crystal & system & theory & remark & result \\
\hline
hafnon (hafnium orthosilicate) & Si$_{Hf}$–Si$_{Hf}$ complex, charge +1, spin 1/2, about C1 symmetry, nucleus: Si with 4 O at 1.61 to 1.70 Å, 1.7 Å from the atom with the most spin & HSE06 & - & Voronoi spin population of the atom -0.004 electrons; s contribution to the site's PAW-sphere spin magnetisation -0.004 electrons; site-projected net spin of p character (PAW sphere) -0.009 electrons; d-projected spin magnetization within the atom's PAW sphere 0.003 electrons \\
Si dangling bond (backed by three Si) with added H near the interface of HfO2/SiO2 on Si(001) & depth 0.7 Å in the Si, lower (001) face against SiO$_{2}$, interface 4 & HISS & one site in one model; a lower structure may be missing; the same calculation in HSE06 missed its lab check & detachment energy of hydrogen as a free atom, with the charge state staying at 0 3.37 eV; binding energy relative to an isolated H atom with the Fermi level at the Si valence band maximum (positive = bound) 3.37 eV; H binding energy with respect to the isolated atom, Fermi energy at the centre of the Si band gap (positive if binding is favourable) 3.37 eV; binding energy relative to an isolated H atom with the Fermi level at the Si conduction band minimum (positive = bound) 3.07 eV \\
reaction Ir(EtCp)(chd)* + O* → Ir(cyclo[C(CH2CH2)CHCHCHCH])(chd)* + OH* on Ir(100) & chd: 1,3-cyclohexadiene & harmonic transition-state theory on r²SCAN+rVV10//rev-vdW-DF2 & the same calculation in rev-vdW-DF2 missed its lab check on barriers; an adsorbed state has a lower form, perhaps behind a barrier & log10 of the forward rate constant in s⁻¹ at 200 °C, per site at unit coverages 3.6; log10 of the forward rate constant in s⁻¹ at 300 °C, per site at unit coverages 5.1; log10 of the forward rate constant in s⁻¹ at 400 °C, per site at unit coverages 6.2 \\
interstitial O in amorphous In-Ga-Zn-O with an In:Ga:Zn atomic ratio of 3:1:1 & at a site where it sits at charge 0 as a peroxide ion, one O bonded to In at 2.26, 2.29 and 2.31 Å, the other O to In at 2.27 and 2.28 Å, E$_{F}$ at the CBM, referenced to ½O$_{2}$ & r2SCAN & a learned potential made the glass; not checked against measurements, and a related check on crystals missed; one site in one model; includes a lasting rearrangement of the glass & formation energy in charge state -2 0.01 eV \\